{"compound": "VGaSr2O6", "space_group": "Fm-3m, #225", "method": "CHGNet 0.3.0 (machine-learned potential)", "bulk modulus B [GPa]": 139}